Simulation summary

(001)-oriented monoclinic InSbSe₃ surface (P2₁/m, no. 11) by r2SCAN+rVV10 → valence band maximum below the vacuum level 5.4 eV
NaSbTe2 (P-3m1), (10-11) surface by r2SCAN+rVV10 → valence band maximum below the vacuum level 4.6 eV
(101)-oriented tetragonal AgAlO₄Zn₂ surface (I-42m, no. 121) by r2SCAN → valence band maximum below the vacuum level 5.8 eV
Li2MgSnSe4 (I-42m), (001) surface by r2SCAN+rVV10 → valence band maximum below the vacuum level 5.0 eV